We ran LDA against the same mixture on Co<sub>2</sub>PrAs<sub>2</sub> (space group I4/mmm) (compare: mixture) and found that its LDA energy relative to the mixture of competing phases is -66 meV/atom.
When Os<sub>5</sub>Re<sub>2</sub>MoC<sub>2</sub> (space group P-6m2) (compare: mixture) is calculated with LDA against the same mixture relaxed again, the LDA energy relative to the mixture of competing phases is 52 meV/atom.
When VTi<sub>4</sub>N<sub>4</sub> (space group I4/m) (compare: mixture) is calculated with LDA against the same mixture relaxed again, the LDA energy relative to the mixture of competing phases is 31 meV/atom.
We ran LDA against the same mixture relaxed again on GaCoCr<sub>2</sub> (space group P-3m1) (compare: mixture) and found that its LDA energy relative to the mixture of competing phases is 102 meV/atom.